compound, symmetry, system, theory, remark, result
Ti3CuAl2, P3m1, -, EAM (force field), -, elastic constant C44 18.91 GPa; Poisson's ratio (Hill average) 0.354
InBi, P4/nmm, -, sX-LDA, -, density of states within about 0.4 eV of the Fermi level 0.247 states/eV per atom
CsK2PO4, I-42m, at a pressure of 5 GPa, LDA, -, volume 16.1 Å³/atom
FeCuN, P4/nmm, -, r²SCAN, doubtful, elastic constant C44 46.97 GPa; Poisson's ratio (Hill average) 0.322; longitudinal speed of sound in a polycrystal 5.904 km/s; transverse speed of sound in a polycrystal 3.024 km/s; elastic Debye temperature 462.9 K
Ag5InO4, P2/m, -, r²SCAN+rVV10, -, energy of formation -0.51 eV/atom
ZnTiN2 (zinc titanium nitride), I-42d, -, PBE0, -, computed smallest direct gap 4.436 eV
AlInSSe2, Cc, -, PBEsol, -, mean electronic relative permittivity 6.694; long-wavelength refractive index (mean over directions) 2.587
P2S, P2_1/m, -, r²SCAN+rVV10, -, volume 19.8 Å³/atom